r2SCAN meta-GGA gives Er on Ba's site in rhombohedral BaTiO3 (R3m) a number of unpaired electrons outside 4f shells in charge state +1 of 0.0 and a number of unpaired electrons outside 4f shells in charge state 0 of 1.
r2SCAN meta-GGA gives Er replacing Ge in tetragonal GeO2 a number of unpaired electrons outside 4f shells in charge state 0 of 1 and a number of unpaired electrons outside 4f shells in charge state -1 of 0.0.